| Formula | Case | Functional | Remark | Result |
|---|---|---|---|---|
| helium–chromium neutral-atom pair in isolation | lowest electronic state found, relative to the separate atoms | scalar-relativistic LDA | not checked against measurements | potential energy of interaction with the atoms 0.25 Å apart 739.4 eV; potential energy of interaction with the atoms 0.3 Å apart 491.0 eV; potential energy of interaction with the atoms 0.35 Å apart 335.4 eV; potential energy of interaction with the atoms 0.4 Å apart 235.5 eV; potential energy of interaction with the atoms 0.45 Å apart 169.7 eV; potential energy of interaction with the atoms 0.5 Å apart 125.4 eV |
| sulfur–calcium neutral-atom pair in isolation | lowest electronic state found, relative to the separate atoms | scalar-relativistic Hartree-Fock | not checked against measurements | potential energy of interaction with the atoms 0.15 Å apart 11156.6 eV; potential energy of interaction with the atoms 0.2 Å apart 6403.2 eV; potential energy of interaction with the atoms 0.25 Å apart 4080.2 eV; potential energy of interaction with the atoms 0.3 Å apart 2815.3 eV; potential energy of interaction with the atoms 0.35 Å apart 1938.4 eV; potential energy of interaction with the atoms 0.4 Å apart 1371.3 eV |
| phosphorus–sulfur neutral-atom pair in isolation | lowest electronic state found, relative to the separate atoms | scalar-relativistic Hartree-Fock | not checked against measurements | potential energy of interaction with the atoms 0.125 Å apart 12011.0 eV; potential energy of interaction with the atoms 0.15 Å apart 8779.1 eV; potential energy of interaction with the atoms 0.2 Å apart 5083.4 eV; potential energy of interaction with the atoms 0.25 Å apart 3197.4 eV; potential energy of interaction with the atoms 0.3 Å apart 2165.0 eV; potential energy of interaction with the atoms 0.35 Å apart 1566.7 eV |
| lithium–cesium neutral-atom pair in isolation | lowest electronic state found, relative to the separate atoms | scalar-relativistic r²SCAN | not checked against measurements | potential energy of interaction with the atoms 1.4 Å apart 13.53 eV; potential energy of interaction with the atoms 1.5 Å apart 9.854 eV; potential energy of interaction with the atoms 1.6 Å apart 7.219 eV; potential energy of interaction with the atoms 1.8 Å apart 4.006 eV; potential energy of interaction with the atoms 2 Å apart 2.380 eV; potential energy of interaction with the atoms 2.2 Å apart 1.512 eV |